Simulation summary

1. monoclinic PbCd$_3$Se$_4$ (Cm): HSE06@PBE computed bandgap 1.68 eV
2. monoclinic PtAs$_2$ (C2/c): LDA (remark: without LO-TO splitting) ω$_{max}$(Γ) 295 cm⁻¹
3. beta-Si$_3$N$_4$, -1.6% uniaxial deformation along [0001]: LDA computed bandgap 4.29 eV; vs measured: unstrained Si3N4 (amorphous): band gap = 5.0 eV (approximate value)
4. TiTaC2 (R3m), -1% biaxial strain in the (0001) plane: PET-MAD-S 1.6 (machine-learned potential) energy difference ΔE with respect to the unstrained lattice 2.819 meV per atom, average in-plane stress (σ$_{xx}$ + σ$_{yy}$)/2 (tensile > 0) -3.437 GPa
5. delta-HAlO$_2$ (Pmn2$_1$): LDA electron effective mass 0.41 m_e
6. Pb$_2$NBr, 2D sheet: HSE06 computed bandgap 1.54 eV
7. BaTaO3 (Pm-3m): PBEsol theoretical density 8.937 g/cm3, avg. NN distance r$_{NN}$ 2.211 Å, lattice parameter along the a axis 4.083 Å, ⟨d⟩ from the Ta site to its 6 NNs 2.041 Å
8. Sn2GeSiO8 (I-4), -0.8% biaxial strain in the (110) plane: HSE06@PBE computed bandgap 3.45 eV
9. K3NaPb8 (P3m1), on the lattice of K3NaAu8: PBE avg. NN distance r$_{NN}$ 3.021 Å, mean first-shell distance ⟨R⟩ for the Pb site 3.149 Å
10. GaInSb$_2$Te$_6$, 2D sheet: HSE06+D3(BJ) (remark: doubtful: the step to a band edge, which was taken from another method's bands, may not hold here) ionization energy 4.86 eV
11. Co3Ir2Si10 (R-3m): r2SCAN computed bandgap 0.00 eV
12. orthorhombic TiTa$_2$Al$_9$ (Fmmm), biaxially strained by +1% in the (001) plane: EAM (force field) lowest zone-center optical phonon frequency (negative if imaginary) -37.20 cm⁻¹
13. tetragonal SnSi$_2$ (I$\bar{4}$m2), lattice parameters set to GeSi$_2$ values: MACE-MPA-0 (machine-learned potential) bulk modulus B$_0$ 145 GPa
14. hexagonal W$_6$ZnSiSe$_6$ (P$\bar{6}$): PBE volume per atom 19.5 A^3/atom
15. Li4SrSe2Br2 (P4/mmm): PBE m$_h$* (harmonic average over directions) 0.859 m_e
16. monoclinic Pd$_3$Cd$_3$Sb$_2$ (Pm): revPBE electronic DOS g(E$_F$) 0.393 states/eV per atom
17. Ba2HfZrO6 (Fm-3m): RPBE electron effective mass 0.49 m_e
18. TiNiGe (Pnma), -1.2% biaxial strain in the (010) plane: PBEsol energy difference ΔE with respect to the unstrained lattice 3.974 meV per atom, average in-plane stress (σ$_{xx}$ + σ$_{yy}$)/2 (tensile > 0) -3.450 GPa
19. L12 Ni$_3$Ge: PBEsol stiffness matrix element C44 122.8 GPa, Poisson's ratio ν$_H$ in the Hill approximation 0.304, longitudinal sound speed in the polycrystalline material 6.119 km/s, polycrystalline transverse sound velocity 3.249 km/s, Debye temperature (elastic) 487.1 K; vs measured: C44 = 103 GPa (L12)
20. Ga4AlPAs4 (R3m), +2% biaxial strain in the (0001) plane: SevenNet-0+D3(BJ) (machine-learned potential) energy difference ΔE with respect to the unstrained lattice 6.858 meV per atom, average in-plane stress (σ$_{xx}$ + σ$_{yy}$)/2 (tensile > 0) 2.432 GPa
21. hexagonal BaAlGaO$_3$F$_2$ (P$\bar{6}$2c): PBEsol formation enthalpy -2.96 eV/atom
22. tetragonal Pb$_4$SSe$_3$ (I4/mmm): SCAN electron effective mass 0.15 m_e
23. tetragonal BaTi$_2$SnO$_6$ (P4/mmm): MACE-MPA-0+D3(BJ) (machine-learned potential) volume per atom 12.5 A^3/atom
24. ScGaN2 (P4/mmm): PBEsol volume per atom 10.5 A^3/atom
25. NbWSi4 (C2/m), +2.25% biaxial strain in the (100) plane: PBE lattice parameter along the a axis 8.631 Å, unit-cell parameter b 3.330 Å, lattice constant c 6.663 Å, theoretical density 7.308 g/cm3, avg. NN distance r$_{NN}$ 2.645 Å, minimum first-shell coordination distance d$_{min}$ of Si 2.633 Å
26. NbMoO4 (Cm): LDA density of electronic states g(E) within roughly 0.2 eV on either side of the Fermi level 0.341 states/eV per atom
27. monoclinic Fe$_5$Co$_3$ (C2/m), biaxially strained by -2.4% in the (001) plane: MEAM (force field) volume per atom 11.2 A^3/atom
28. trigonal TiSnS$_4$ (P$\bar{3}$m1), biaxially strained by +0.8% in the (0001) plane: AM05 computed bandgap 0.20 eV
29. O3-NiO$_2$: PBE+D3(BJ) volume per atom 11.0 A^3/atom
30. Co2Cu2AlGaAs2 (Pm): PBE lattice parameter along the a axis 5.768 Å, unit-cell parameter b 3.344 Å, lattice constant c 5.857 Å, theoretical density 7.226 g/cm3, avg. NN distance r$_{NN}$ 2.356 Å, β angle of the conventional unit cell 90.31 °
31. Cd6Hg2MgZnTe10 (Pm), -1% biaxial strain in the (001) plane: PET-MAD-S 1.6 (machine-learned potential) volume per atom 34.0 A^3/atom
32. BN, 2D sheet, under an in-plane biaxial strain of +1%: PBE lowest zone-center optical phonon frequency (negative if imaginary) 805.1 cm⁻¹